First-principles data

[PBE] GeSiCSn [R3m], (112̄0) surface, slab thickness = 7.5 Å: ionization potential (IP) = 4.49 eV
[r²SCAN] 2H-CuAlO₂, V_Al×, -2.4% biaxial strain in the (0001) plane, 32-atom supercell: total spin moment ms of the cell = 3 Bohr magnetons, maximum local spin moment = 0.237 Bohr magnetons
[r2SCAN+D3(BJ)] 4H-CdI2 [P63mc]: unit-cell edge length a = 4.257 Å, length of lattice vector c = 13.81 Å, D_calc = 5.609 g cm⁻³, average distance from each atom to its closest neighbor = 3.000 Å, average spacing between adjacent layers = 6.907 Å [experiment: a = 4.24, c = 13.67 Å (Cd(OH)Cl type (C27)), density = 5.67 g/cm³]
[PBE+D3(BJ)] MgZnCl4 [C2/m], sheet, 2 layers: ionization potential (IP) = 7.87 eV
[r²SCAN] MgHg₄Te₅ [F222], In_Hg (site 1 of 2), site fraction 1/12 (remark: doubtful: it includes the strain energy of another functional's geometry): substitutional energy = -0.03 eV
[PBE] La2CdSi [Amm2], (010) surface, 6.8 Å film: E_surf = 0.94 J/m2
[PBEsol] BaSrCuO₃ [Imm2], (010) surface, slab thickness = 4.0 Å: vacuum work function = 3.20 eV
[r²SCAN] BaSrNb₂O₆ [P4/mmm], Srᵢ×, 30-atom supercell, referenced to the pure elements (remark: doubtful: it includes the strain energy of another functional's geometry): defect formation energy = 7.12 eV
[PBE+D3(BJ)] rock salt NaBr, Pb_Na, site fraction 1/16: total spin moment ms of the cell = 0.998 Bohr magnetons, maximum local spin moment = 0.510 Bohr magnetons
[PBE+D3(BJ)] InS [P63/mmc]: calculated Eg = 0.78 eV [experiment: InS (β, orthorhombic, Pnnm): band gap = 2.07 eV (indirect)]
[PBEsol] IrRu2NiGe2 [P-4m2], (001) surface, 18.7 Å film: vacuum work function = 4.67 eV
[PBE] NiAs-type CrTe [P6₃/mmc], (112̄0) surface, slab thickness = 4.1 Å: average DOS within approximately ±0.4 eV of the Fermi level = 0.704 states/eV per atom, near-EF spin polarization = 84.16 %, maximum local spin moment = 3.470 Bohr magnetons
[PBE] wurtzite SiC, (101̄0) surface, 10.7 Å slab, dangling bonds saturated with H (remark: doubtful: it includes the strain energy of another functional's geometry): γ (relative to bulk and molecular H₂) = -0.071 J/m2
[PBEsol] Pd: average DOS within approximately ±0.2 eV of the Fermi level = 2.141 states/eV per atom, average electron speed at the Fermi level = 2.955 10⁵ m/s
[PET-OMAD-S (machine-learned potential)] Nb4CN2 [I4/mmm]: C44 = 98.80 GPa, Voigt-Reuss-Hill Poisson ratio ν_VRH = 0.295, aggregate compressional wave velocity VP = 7.078 km s⁻¹, polycrystalline shear wave velocity = 3.818 km s⁻¹, Debye temperature from elastic constants = 555.7 K
[PBE+D3(BJ)] NbWN₂I₂ [Cm]: formation energy from the elements = -0.12 eV per atom
[vdW-DF-C09] VSnO₄ [Cmmm], (100) surface, slab thickness = 6.5 Å: calculated Eg = 0.39 eV
[PBEsol] GeZrO₄ [Cmmm], (010) surface, slab thickness = 13.4 Å: E_surf = 1.07 J/m2
[optB88-vdW] HfZr2TiN2 [Amm2], (010) surface, 11.4 Å film: average DOS within approximately ±0.2 eV of the Fermi level = 0.819 states/eV per atom
[PBE+D3(BJ)] Bi₂InSbTe₆ [Cm], 2D slab, 1-layer (remark: doubtful): ionization potential (IP) = 5.05 eV
[PBE] hcp Ni [P6₃/mmc]: unit-cell edge length a = 2.481 Å, length of lattice vector c = 4.089 Å, D_calc = 8.943 g cm⁻³, average distance from each atom to its closest neighbor = 2.481 Å, shortest interatomic distance d_min = 2.481 Å [experiment: a = 2.5, c = 4.09 Å (α, hcp); Ni (Fm-3m): density = 8.8 g/cm³]
[PBEsol] ScPb₂TaO₆ [Amm2], Cu_Pb, site fraction 1/8: total spin moment ms of the cell = 1 Bohr magnetons, maximum local spin moment = 0.550 Bohr magnetons
[PBEsol] Al4PAs2Sb [R3m], (11-20) surface, 10.2 Å film: average distance from each atom to its closest neighbor = 2.436 Å, film thickness measured between the outermost atomic centers = 9.296 Å, shortest interatomic distance d_min = 2.316 Å
[PBEsol] SnSi [Pmma], (100) surface, 8.6 Å film, hydrogen-capped: vacuum work function = 4.10 eV
[r²SCAN] Nb2As3P [Cm], (010) surface, 6.7 Å film: calculated Eg = 0.00 eV
[PET-OMAD-S (machine-learned potential)] Cd₂ZnSTe₂ [Cm], (010) surface, slab thickness = 4.4 Å: E_surf = 0.25 J/m2
[PET-MAD-S 1.6+D3(BJ) (machine-learned potential)] BeHg2Zn2Te5 [R3m]: bulk modulus B0 = 47 GPa
[LDA] PbSe [Cmcm], 2D slab, 1-layer (remark: doubtful: the k-points may have missed a band edge, or a crossing of bands): electron affinity = 3.53 eV [experiment: PbSe (Fm-3m): electron affinity = 4.2 eV]
[PW91] Suzuki-type Li6MgCl8 [Fm-3m], neutral Cl vacancy (5-fold site), 30-atom cell: total spin moment ms of the cell = 1 Bohr magnetons, maximum local spin moment = 0.342 Bohr magnetons
[PBE] TaS2, In substituting for Ta in a sheet, 25% In: thickness d from the bottommost to the topmost atom = 2.961 Å, average bond length at the dopant site (6 nearest neighbors) = 2.602 Å, change in the in-plane area per atom = 9.056 %
[PET-OMat-S (machine-learned potential)] Mn₂Co₃Ni₃ [P4̄m2]: C44 = 132.8 GPa, Voigt-Reuss-Hill Poisson ratio ν_VRH = 0.240
[PBEsol] Rh, (111) slab, ~11 Å thick, outermost Rh replaced by Ni: calculated Eg = 0.00 eV